r2SCAN predicts that the Mg-Ti-Rh-Al compound MgTiRhAl (space group F-43m) has a bulk modulus K of 141 GPa.
r2SCAN gives Sc5Ru4In (space group P4/mmm) an unscreened intraband plasma energy of 5.53 eV, a smallest eigenvalue of the unscreened plasma frequency tensor of 4.58 eV, a lowest-energy plasmon of 11.92 eV, a total solar absorptance of an opaque surface of 43 %, a light transmittance τv of a 10 nm layer of 28 % and a spectral width of the indefinite-permittivity range of 0.00 eV.